| Formula | Space group | experimental value | Method | Remark | E_f [eV/atom] |
|---|---|---|---|---|---|
| Li2SO4 | Cmcm | Li2SO4 (monoclinic, P21/c): formation enthalpy = -1436 kJ/mol, or -2.126 eV/atom | MACE-MPA-0 (machine-learned potential) | - | -2.01 |
| Y2Co2O3S3 | P-4m2 | - | DFT-PBEsol | - | -1.53 |
| CdGeS2 | I4/mcm | - | PET-MAD-S 1.6 (machine-learned potential) | doubtful: it relaxed to a cell whose proportions differ from the given one's by over 8% | -0.16 |
| NbWB4 | P-6m2 | - | DFT-PBE | - | -0.51 |
| Ti3TaCo12 | R-3m | - | SevenNet-0 (machine-learned potential) | - | -0.28 |
| ordered Ga0.5Al0.5As | Pmn2_1 | - | MACE-MPA-0+D3(BJ) (machine-learned potential) | - | -0.37 |
| InGaSeTe | P-6m2 | - | PET-OMat-S+D3(BJ) (machine-learned potential) | - | -0.40 |
| C15 NaPt2 | - | - | PET-OMAD-S (machine-learned potential) | - | -0.28 |